DFT results

formula & space group & theory & remark & mixing energy relative to Sn$_{3}$Si$_{5}$ and Pb$_{3}$Si$_{5}$ in the Cm structure [meV atom⁻¹] \\
\hline
Sn$_{2}$PbSi$_{5}$ & Cm & revM06 & doubtful: it includes the strain energy of another functional's geometry & 2.248 \\